Simulation summary

formula  symmetry  theory  calculated band-gap energy [eV]
Ir2PtNi  I-4m2  HSEsol  0.00